Task: estimate the DFT-PBEsol result for KTe3 (C2/m).
Answer: average distance from the Te site to its first coordination shell 2.920 Å

Task: estimate the r²SCAN50 result for AuAgF6 (P312).
Answer: calculated electronic band gap 3.66 eV

Task: estimate the DFT-r2SCAN result for ordered Hf0.5Zr0.5Mo2O8 (C2) (biaxially strained by +1% in the (001) plane) (remark: doubtful).
Answer: harmonic average of the effective mass of holes over crystal directions 2.103 m0

Q: What does DFT-HSE06 give for Pt6NiBi (P4/mmm) (remark: doubtful)?
A: The average volume per atom is 15.9 Å³ per atom.